DFT results

near-interface C dangling bond backed by three Si, Al2O3 on 4H-SiC(0001), 1.0 Å into the 4H-SiC from interface 2, the C face, (000-1), of 4H-SiC against Al2O3, total charge 0, reaction: among the atoms of C• + H2, a step that breaks C-H and Al-H and forms C-H, Al-H and Al-H; LC-ωPBE (remark: one path at one site in one model; a more direct path may be much lower; the dangling bond's spin starts on another atom; an end point may not be fully relaxed; more than one step, with one saddle converged; the path dips below its start; the same calculation in HSE06 missed its lab check); barrier for the forward reaction: 0.20 eV
N dangling bond (backed by two Ga and one Al) near the interface of Si3N4 on the polar faces of Al0.25Ga0.75N, 0.9 Å into the Al0.25Ga0.75N from interface 2, the N face, (000-1), of Al0.25Ga0.75N against Si3N4, total charge 0, reaction: N• + H2 → N-H + H; RPBE (remark: one path at one site in one model; the released atom ends up bonded, not free; not checked against measurements); barrier for the forward reaction: 0.23 eV; backward barrier: 0.84 eV; total-energy change from initial to final state: -0.61 eV
O vacancy near the amorphous-Al2O3/bixbyite-In2O3(001) interface, 0.0 Å into the amorphous Al2O3 from interface 2, total charge +1, reaction: H in the O vacancy → the vacancy + H on a nearby anion; HISS (remark: one path at one site in one model; not checked against measurements); barrier for the forward reaction: 2.14 eV
regular network Zn-O bond near the interface of a-InGaZnO4 with an a-HfO2 overlayer, 0.4 Å into the amorphous HfO2 from interface 1, total charge 0, reaction: Zn-O + H2 → Zn-H + H-O; r2SCAN+rVV10 (remark: one path at one site in one model; the reactants have a lower arrangement; not checked against measurements); barrier for the forward reaction: 0.76 eV
regular network O atom close to the interface of amorphous HfO2 on amorphous InGa3Zn2O8, 0.9 Å into the amorphous HfO2 from interface 2, total charge +1, reaction: O-H → H on another O, sought towards the channel's middle; DFT-r2SCAN (remark: one path at one site in one model; the reactants have a lower arrangement; not checked against measurements); barrier for the forward reaction: 0.49 eV; total-energy change from initial to final state: -0.18 eV
nitrogen vacancy (V_N) in the vicinity of the Al2O3/GaN(0001) interface, 1.5 Å into the GaN from interface 1, the Ga face, (0001), of GaN against Al2O3, total charge +2, reaction: H in the N vacancy → the vacancy + H on a nearby anion; DFT-HSE06 (remark: one path at one site in one model; more than one step, with one saddle converged; not checked against measurements); barrier for the forward reaction: 1.17 eV; backward barrier: 1.12 eV
a Ge dangling bond (backed by three Ge) near the interface of GeO2 on Ge(001), 0.9 Å into the Ge from interface 1, total charge -1, reaction: Ge-H + H in a bond of the channel → bare Ge + H2; HISS (remark: one path at one site in one model; the bonds that change differ from those named; not checked against measurements); barrier for the forward reaction: 0.67 eV; backward barrier: 1.75 eV; total-energy change from initial to final state: -1.08 eV
a Ga dangling bond (backed by three N) near the interface of Si3N4 on the polar faces of GaN, 0.6 Å into the GaN from interface 1, the Ga face, (0001), of GaN against Si3N4, total charge 0, reaction: Ga-H + HF → Ga-F + H2; RPBE (remark: one path at one site in one model; a doubtful saddle; no saddle lies above both ends; not checked against measurements); barrier for the forward reaction: 0.00 eV; backward barrier: 0.84 eV